Q: What does r2SCAN+U+rVV10 give for CuNiCr2O8 (No. 2)?
A: The volume is 12 Å³/atom.

Q: What does r2SCAN+rVV10 give for ordered GaSe0.75S0.25 (No. 8)?
A: The shear modulus is 20 GPa and the Young's modulus is 50 GPa.

Q: What does r2SCAN give for CuCdGaS3 (C2221)?
A: The volume is 21 Å³/atom.

Task: estimate the r2SCAN+rVV10 result for Cs2GeI4 (I4/mmm).
Answer: magnetic moment 0.0 μB/atom

Task: estimate the a hydrogen-like model (on r2SCAN+rVV10's band mass) result for a H interstitial defect in Hg2ZnTe3 (No. 9) (remark: a hydrogen-like estimate).
Answer: defect's donor level, below the conduction-band bottom 0.00 eV and defect's deepest level, from the nearer band edge 0.00 eV

Q: What does the study of a defect (r2SCAN, along one configuration coordinate) give for Sb substituting for vanadium in barium pyrovanadate (No. 2)?
A: The width of the defect's emission band at half its height, at 300 K is 0.66 eV and the defect's Huang-Rhys factor is 29.7.

Q: What does r2SCAN give for Mg3Ta2O8 (No. 166)?
A: The density is 6.01 g/cm³, the energy above competing phases is 113 meV/atom and the cohesive energy is 6.36 eV/atom.

Q: What does r2SCAN give for Sc6Sn2O (Fm-3m)?
A: The largest atomic moment is 0.34 μB, the magnetisation is 0.29 T, the size of the spin polarisation at Fermi level is 24 % and the lead of parallel spins over the best other order is 11 meV per magnetic atom.

Q: What does r2SCAN give for a Cl interstitial defect in DyPtBi (No. 216) (remark: 4f moments left out)?
A: The binding energy of one added Cl atom is 0.40 eV, the volume that one added Cl atom takes up is 16.4 Å³ and the change of the cell's net moment with one Cl atom added is 0.00 μB.

Q: What does r2SCAN give for a Gd3InSi(120) slab (No. 65)?
A: The surface energy is 1.1 J/m2.

Q: What does r2SCAN give for SrIrAl4Si2 (No. 123)?
A: The volume is 18 Å³/atom.

Q: What does r2SCAN+rVV10 give for a Sr8P5F(001) slab (No. 1)?
A: The surface energy is 0.7 J/m2.

Task: estimate the r2SCAN+rVV10 result for a Tl2ThTe3(10-2) slab (No. 11).
Answer: surface energy 0.3 J/m2

Task: estimate the r2SCAN result for a ZrTi2Bi(010) slab (No. 63).
Answer: surface energy 1.2 J/m2

Task: estimate the HSE06 result for MnZr7Mo8O32 (No. 1).
Answer: volume 11 Å³/atom

Task: estimate the r2SCAN result for ordered Sr1.25Ca0.75Si (No. 6).
Answer: formation energy -0.5 eV/atom

Task: estimate the derived from HSE06, and from the study of self-trapping (r2SCAN+rVV10, with the carrier's self-interaction removed), with any spin-orbit correction result for K2MgTe2 (Ibam).
Answer: calculated band gap, with any spin-orbit shift, less the depth of the self-trapped hole's level 2.52 eV

Task: estimate the r2SCAN result for K2Te2O5 (P21/c).
Answer: density 4.26 g/cm³, energy above competing phases -21 meV/atom and cohesive energy 3.76 eV/atom

Task: estimate the r2SCAN result for a neutral Ca vacancy in CaPd3Ge2 (C2/m) (Ca-rich).
Answer: formation energy 3.5 eV

Q: What does r2SCAN+U give for a Sr15HgCo8Nb8O48(101) slab (No. 82) (NSP calculation)?
A: The surface energy is 1.8 J/m2.

Task: estimate the py-sc-fermi, on r2SCAN's energies with HSE06's band edges result for CaGeO3 (Cmcm).
Answer: Fermi level at 300 K, below the conduction-band bottom 1.55 eV and log10 of the dissolved donor atoms per cm³ 16.9

Task: estimate the r2SCAN+rVV10 result for BaSm2S4 (Pnma).
Answer: formation energy -2.5 eV/atom

Q: What does r2SCAN give for a ScZrMnNi3(10-14) slab (No. 160)?
A: The surface energy is 2.0 J/m2.

Q: What does r2SCAN give for calcium tetraboride (No. 127) (remark: −1.88 eV and −2.02 eV on other faces)?
A: The adsorption energy of Cl by r2SCAN is -2.45 eV.

Task: estimate the r2SCAN result for a Cl interstitial defect in Ni4B3 (No. 15).
Answer: volume that one added Cl atom takes up 22.1 Å³ and change of the cell's net moment with one Cl atom added 0.00 μB

Q: What does r2SCAN give for a Sc3Se(010) slab (No. 63)?
A: The work function is 3.5 eV.

Task: estimate the r2SCAN result for CdAs2 (P43212).
Answer: density 5.29 g/cm³, energy above competing phases 5 meV/atom and cohesive energy 2.41 eV/atom
Measurements on CdAs2 (tetragonal, I4122) find a density of 5.8 g/cm³.

Task: estimate the the study of doping limits (r2SCAN, against HSE06's band edges) result for CdInPS (No. 24).
Answer: p-type doping limit above the valence-band top 0.74 eV and n-type doping limit below the conduction-band bottom -0.496 eV

Q: What does revTPSS give for Ni7B3 (P63mc)?
A: The magnetic moment is 0.0 μB/atom.

Q: What does r2SCAN+rVV10 give for a Ba2Mg2Al15(01-12) slab (No. 166)?
A: The work function is 3.6 eV.

Task: estimate the r2SCAN result for PmAlSi (I41md).
Answer: volume 21 Å³/atom

Task: estimate the r2SCAN result for La8MgAl7O24 (No. 221).
Answer: density 6.44 g/cm³, energy above competing phases 31 meV/atom, cohesive energy 6.68 eV/atom and states at Fermi level 0.35 per eV per atom